DFT (PBE) run on orthorhombic LaVO3, treated as non-magnetic (remark: doubtful) finished: relative energy vs. FM start = 263.3 meV per V atom
r2SCAN meta-GGA run on VTaO4 in I-4m2, #119, (001)-layered antiferromagnetic order (remark: doubtful: it includes the strain energy of another functional's geometry) finished: relative energy vs. FM start = -0.61 meV per V atom